First-principles data

At the PET-MAD-S 1.6+D3(BJ) (machine-learned potential) level, Sc3GaN4 in Cmmm (remark: without LO-TO splitting) shows a highest Γ-point phonon frequency of 686 cm^-1.